Computed values

With r2SCAN+rVV10, we obtain for Rb2KPaSe4 (P2/m) a n(Rb 4p) per atom summed over filled states of 6.0, an occupied Rb 4p band center relative to the valence band maximum of -10.70 eV, a n(K 3p) per atom summed over filled states of 6.0, an occupied K 3p band center relative to the valence band maximum of -12.76 eV, a n(Pa 6d) per atom summed over filled states of 2.7 and a n(Pa 5f) per atom summed over filled states of 1.7.

Calculations on rhombohedral BiAuO$_{2}$ (No. 166) with r2SCAN yield a n(O 2p) per atom summed over filled states of 5.0 and an occupied O 2p band center relative to the valence band maximum of -3.86 eV.

Calculations on tetragonal La$_{7}$SiBi$_{2}$N$_{2}$ (No. 139) with r2SCAN+rVV10 yield a n(Bi 6s) per atom summed over filled states of 1.6, an occupied Bi 6s band center relative to the Fermi level of -10.98 eV, a n(Bi 6p) per atom summed over filled states of 3.8, an occupied Bi 6p band center relative to the Fermi level of -2.53 eV, a n(N 2p) per atom summed over filled states of 3.8 and an occupied N 2p band center relative to the Fermi level of -3.44 eV.

With r2SCAN, we obtain for tetragonal Co$_{2}$Ni$_{9}$Ga (No. 123) a n(Ga 4p) per atom summed over filled states of 2.6 and an occupied Ga 4p band center relative to the Fermi level of -4.49 eV.

With r2SCAN+rVV10, we obtain for rhombohedral NaSbTeS (No. 160) a n(Sb 5s) per atom summed over filled states of 1.9, an occupied Sb 5s band center relative to the valence band maximum of -8.06 eV, a n(Sb 5p) per atom summed over filled states of 2.5, a n(Te 5s) per atom summed over filled states of 1.8, an occupied Te 5s band center relative to the valence band maximum of -10.65 eV and a n(Te 5p) per atom summed over filled states of 4.5.

Calculations on monoclinic Sr$_{2}$AlGe$_{2}$ (No. 12) with r2SCAN yield a n(Al 3p) per atom summed over filled states of 2.5, an occupied Al 3p band center relative to the Fermi level of -2.83 eV, a n(Ge 4s) per atom summed over filled states of 1.5, an occupied Ge 4s band center relative to the Fermi level of -8.56 eV, a n(Ge 4p) per atom summed over filled states of 3.5 and an occupied Ge 4p band center relative to the Fermi level of -2.42 eV.

With r2SCAN, we obtain for TiFeRh4Zn2 (P4/mmm) a n(Zn 3d) per atom summed over filled states of 10 and an occupied Zn 3d band center relative to the Fermi level of -6.94 eV.

With r2SCAN, we obtain for Co2AuTe4 (Fd-3m) a n(Te 5p) per atom summed over filled states of 4.2 and an occupied Te 5p band center relative to the Fermi level of -3.62 eV.

With r2SCAN, we obtain for Mg2Pd5Zn (Pbam) a n(Pd 4d) per atom summed over filled states of 9.6, an occupied Pd 4d band center relative to the Fermi level of -2.64 eV, a n(Zn 3d) per atom summed over filled states of 10 and an occupied Zn 3d band center relative to the Fermi level of -6.96 eV.

Calculations on orthorhombic Ca$_{2}$NiRhSn$_{4}$ (No. 38) with r2SCAN yield a n(Sn 5p) per atom summed over filled states of 3.0 and an occupied Sn 5p band center relative to the Fermi level of -3.13 eV.

With r2SCAN, we obtain for tetragonal Sr$_{2}$Au$_{3}$Zn$_{4}$Bi (No. 115) a n(Au 5d) per atom summed over filled states of 9.8, an occupied Au 5d band center relative to the Fermi level of -4.82 eV, a n(Zn 3d) per atom summed over filled states of 10, an occupied Zn 3d band center relative to the Fermi level of -7.60 eV, a n(Bi 6s) per atom summed over filled states of 1.9 and an occupied Bi 6s band center relative to the Fermi level of -11.39 eV.

Calculations on tetragonal KLa$_{2}$PtO$_{5}$ (No. 127) with r2SCAN yield a n(K 3p) per atom summed over filled states of 6.0, an occupied K 3p band center relative to the valence band maximum of -12.82 eV, a n(La 5d) per atom summed over filled states of 1.2, an occupied La 5d band center relative to the valence band maximum of -2.88 eV, a n(La 4f) per atom summed over filled states of 0.2 and an occupied La 4f band center relative to the valence band maximum of -1.90 eV.

With r2SCAN, we obtain for trigonal LaZrNi$_{2}$As$_{2}$ (No. 164) a n(La 5d) per atom summed over filled states of 2.2, an occupied La 5d band center relative to the Fermi level of -2.56 eV, a n(La 4f) per atom summed over filled states of 0.2, an occupied La 4f band center relative to the Fermi level of -2.03 eV, a n(Zr 4d) per atom summed over filled states of 3.1 and an occupied Zr 4d band center relative to the Fermi level of -2.65 eV.

With r2SCAN, we obtain for monoclinic NbW$_{4}$Mo (No. 12) a n(Nb 4d) per atom summed over filled states of 4.3, an occupied Nb 4d band center relative to the Fermi level of -2.70 eV, a n(W 5d) per atom summed over filled states of 4.9, an occupied W 5d band center relative to the Fermi level of -2.84 eV, a n(Mo 4d) per atom summed over filled states of 5.2 and an occupied Mo 4d band center relative to the Fermi level of -2.80 eV.

With r2SCAN, we obtain for rhombohedral Rh$_{4}$GaGe$_{3}$ (No. 146) a n(Rh 4d) per atom summed over filled states of 8.4, an occupied Rh 4d band center relative to the Fermi level of -2.86 eV, a n(Ga 4s) per atom summed over filled states of 1.1, an occupied Ga 4s band center relative to the Fermi level of -7.18 eV, a n(Ga 4p) per atom summed over filled states of 2.1 and an occupied Ga 4p band center relative to the Fermi level of -4.35 eV.

With r2SCAN, we obtain for In6Ga3Sn (R32) a n(Ga 4p) per atom summed over filled states of 2.1, an occupied Ga 4p band center relative to the Fermi level of -3.52 eV, a n(Sn 5s) per atom summed over filled states of 1.5, an occupied Sn 5s band center relative to the Fermi level of -6.77 eV, a n(Sn 5p) per atom summed over filled states of 2.5 and an occupied Sn 5p band center relative to the Fermi level of -3.04 eV.

With r2SCAN+rVV10, we obtain for rhombohedral TlInICl (No. 160) a n(Tl 6s) per atom summed over filled states of 1.9, an occupied Tl 6s band center relative to the valence band maximum of -4.92 eV, a n(Tl 6p) per atom summed over filled states of 0.9, a n(In 5s) per atom summed over filled states of 1.9, an occupied In 5s band center relative to the valence band maximum of -2.99 eV and a n(In 5p) per atom summed over filled states of 0.9.

Calculations on trigonal SrGeSeO$_{6}$ (No. 163) with r2SCAN yield a n(O 2p) per atom summed over filled states of 5.0 and an occupied O 2p band center relative to the valence band maximum of -2.11 eV.

Calculations on rhombohedral Ba$_{2}$Ni$_{2}$Zn (No. 166) with r2SCAN+rVV10 yield a n(Ba 5p) per atom summed over filled states of 6.0, an occupied Ba 5p band center relative to the Fermi level of -14.25 eV, a n(Ni 3d) per atom summed over filled states of 9.1, an occupied Ni 3d band center relative to the Fermi level of -1.70 eV, a n(Zn 3d) per atom summed over filled states of 10 and an occupied Zn 3d band center relative to the Fermi level of -7.22 eV.

With r2SCAN, we obtain for orthorhombic Sc$_{5}$AuSb$_{2}$ (No. 55) a n(Sc 3d) per atom summed over filled states of 1.9, an occupied Sc 3d band center relative to the Fermi level of -1.82 eV, a n(Au 5d) per atom summed over filled states of 9.5, an occupied Au 5d band center relative to the Fermi level of -5.53 eV, a n(Sb 5s) per atom summed over filled states of 1.6 and an occupied Sb 5s band center relative to the Fermi level of -10.22 eV.

Calculations on Ba2Rh4InSn (P-3m1) with r2SCAN yield a n(Ba 5p) per atom summed over filled states of 6.0, an occupied Ba 5p band center relative to the Fermi level of -13.52 eV, a n(Rh 4d) per atom summed over filled states of 8.6, an occupied Rh 4d band center relative to the Fermi level of -1.96 eV, a n(In 5s) per atom summed over filled states of 1.3 and an occupied In 5s band center relative to the Fermi level of -6.08 eV.

With r2SCAN, we obtain for monoclinic Mg$_{3}$In$_{4}$Sn (No. 12) a n(In 5s) per atom summed over filled states of 1.4, an occupied In 5s band center relative to the Fermi level of -5.30 eV, a n(In 5p) per atom summed over filled states of 2.4, an occupied In 5p band center relative to the Fermi level of -2.89 eV, a n(Sn 5s) per atom summed over filled states of 1.7 and an occupied Sn 5s band center relative to the Fermi level of -7.01 eV.

With r2SCAN, we obtain for monoclinic La$_{6}$Ag$_{3}$Al (No. 11) a n(Al 3p) per atom summed over filled states of 2.1 and an occupied Al 3p band center relative to the Fermi level of -1.28 eV.

Calculations on tetragonal VPdAsO (No. 129) with r2SCAN yield a n(V 3d) per atom summed over filled states of 3.3, an occupied V 3d band center relative to the Fermi level of -2.23 eV, a n(Pd 4d) per atom summed over filled states of 9.2, an occupied Pd 4d band center relative to the Fermi level of -3.66 eV, a n(As 4s) per atom summed over filled states of 1.8 and an occupied As 4s band center relative to the Fermi level of -11.14 eV.